DFT results

Compound, Symmetry, Method, Remark, Result, measured
trigonal Mg2Al2Se3S2, P-3m1, HSE, -, calculated E_gap 2.39 eV, -
4Hc-tantalum diselenide, -, r2SCAN+rVV10, -, sliding barrier ΔE_slide 1.54 meV/Å^2; interlayer sliding barrier (at the harder gap if there are two) 1.62 meV/Å^2, -
Rb3CuO2, P21/c, r²SCAN, -, calculated minimum direct energy gap 1.88 eV, -
rhombohedral Nb2Cr2C3(0001) surface, R-3m, "PET-MAD, on structures that it relaxed and DFT didn't", "on (0001), with the saddle 0.19 eV below the gas", "dissociative adsorption barrier of gas-phase H2O (MLIP, on MLIP-relaxed structures) 0.00 eV", -
cubic MnFeCo2, Fm-3m, r²SCAN, -, volume 11.5 Å³/atom, -
monoclinic gallium(III) telluride (Ga2Te3), Cc, HSE, -, calculated E_gap 1.36 eV, "Ga2Te3 (sphalerite type, F-43m): band gap 1.1 eV"
rhombohedral LiY18Cu5Si6S42, R3, r2SCANh, -, net spin moment 0.00 μB per atom, -
orthorhombic CePdIn4, Cmcm, r2SCAN+rVV10, -, elongation of the Wulff shape 1.03; flatness of the equilibrium crystal shape 1.03; Wulff area fraction of the main facet family 41 %; ⟨γ⟩_Wulff 1.07 J m-2; formation energy E_f of 5 nm NPs -0.394 eV atom⁻¹; sphericity (Wulff construction) 0.95, -
trigonal Sr8Pt7GeTe8O48, P312, r2SCANh, -, volume 14.0 Å³/atom, -
tetragonal Cu2SeCl, I-42d, HSE06+D3, -, volume 19.8 Å³/atom, -
monoclinic MgTi5N6(131) surface, C2/m, r²SCAN, -, E_surf 1.45 J m-2, -
tetragonal AgPbCuHgTe4, I-4, r2SCAN+rVV10, -, calculated E_gap 0.00 eV, -
monoclinic CaSn2F6, P2_1/c, HSE, -, calculated minimum direct energy gap 4.60 eV; calculated SOC-corrected band gap 4.31 eV, -
triclinic PrTi6Sb7O24, P1, "HSE06 with spin-orbit coupling where it matters, over all directions", without spin-orbit coupling, electron effective mass 2.59 m_e, -
antiperovskite Tb3AlC(310) surface, -, r²SCAN, -, E_surf 1.34 J m-2, -
orthorhombic Ga16Al16As31P, Fmm2, r2SCANh, -, calculated SOC-corrected band gap 1.88 eV; D_calc 4.47 g/cm³; decomposition energy ΔEd (compound minus competing phases) 6 meV per atom, -